Calculated properties

## amorphous InGaZnO₄, Zn atom (bonded to 4 O; 3.91 Å from the defect) at interstitial H (charge -1; as a hydroxyl; nearest metals Ga at 2.4 Å, Ga at 2.5 Å, Zn at 2.8 Å, Ga at 2.9 Å and Ga at 3.1 Å)
DFT (r2SCAN) results
remark: not checked against measurements; a learned potential made the glass; metals trap two of the electrons, and in HSE06 such forms are almost never as stable as charge +1; without the cell's charged background, about 0.2 eV higher per unit of positive charge; with the core hole its sign may differ
initial-state Zn 1s binding-energy shift (relative to its element's mean in the defect-free film): 0.15 eV
initial-state Zn 1s binding-energy shift (relative to the same atom without the defect): 0.09 eV